Calculated properties

With HSE, we obtain for the (001) surface of lanthanum scandium oxide (LaScO3) [No. 11] (d_slab = 6.4 Å) a specific surface energy of 0.63 J m⁻².
Calculations on a PtPd(11-20) slab [No. 187] (d_slab = 12.2 Å) with r2SCAN+SOC (remark: doubtful: it includes the strain energy of another functional's geometry) yield a specific surface energy of 1.92 J m⁻².
With r2SCAN+D4, we obtain for an Ag2Al3(0001) slab [No. 166] (d_slab = 10.8 Å) (remark: doubtful: it includes the strain energy of another functional's geometry) a specific surface energy of 1.30 J m⁻².
Calculations on a Ta4AlGe(100) slab [No. 97] (d_slab = 12.5 Å) with GGA-PBEsol yield a specific surface energy of 2.82 J m⁻².
With GGA-PBEsol, we obtain for a scheelite-type calcium molybdenum oxide(001) slab [No. 88] (d_slab = 11.3 Å) a specific surface energy of 0.47 J m⁻².
With GGA-PBEsol, we obtain for a HfMoGe(100) slab [No. 62] (d_slab = 13.9 Å) a specific surface energy of 2.92 J m⁻².
With EAM (force field), we obtain for an Ag2Cu3(10-11) slab [No. 166] (d_slab = 7.0 Å) a specific surface energy of 1.07 J m⁻².
Calculations on an Y6RuSb2(10-10) slab [No. 189] (d_slab = 7.0 Å) with PET-MAD-S 1.6 (machine-learned potential) yield a specific surface energy of 0.97 J m⁻².
With MACE-MPA-0 (machine-learned potential), we obtain for a BaGa2Ge2(11-20) slab [No. 164] (d_slab = 10.8 Å) a specific surface energy of 0.51 J m⁻².
With r²SCAN, we obtain for an YGaF6(001) slab [No. 225] (d_slab = 4.1 Å) a specific surface energy of 0.81 J m⁻².
With PET-OMat-S (machine-learned potential), we obtain for a Nb5WMn4(101) slab [No. 123] (d_slab = 12.0 Å) a specific surface energy of 2.79 J m⁻².
Calculations on the (100) surface of LaRhPtAl2 [P4/nmm] (4.3 Å film) with r²SCAN yield a specific surface energy of 1.34 J m⁻².
With HSE, we obtain for a NbCuSn(001) slab [No. 62] (d_slab = 11.8 Å) (remark: doubtful: it includes the strain energy of another functional's geometry) a specific surface energy of 1.60 J m⁻².
With TPSS, we obtain for an α-cristobalite beryllium difluoride(001) slab (d_slab = 9.9 Å) (remark: doubtful: it includes the strain energy of another functional's geometry) a specific surface energy of 0.71 J m⁻².
Calculations on a NbCrGaC(11-20) slab [No. 186] (d_slab = 7.5 Å) with HSE (remark: doubtful: it includes the strain energy of another functional's geometry) yield a specific surface energy of 1.69 J m⁻².
Calculations on a hR24-tungsten triboride(10-10) slab (d_slab = 7.5 Å) with HSE (remark: doubtful: it includes the strain energy of another functional's geometry) yield a specific surface energy of 3.92 J m⁻².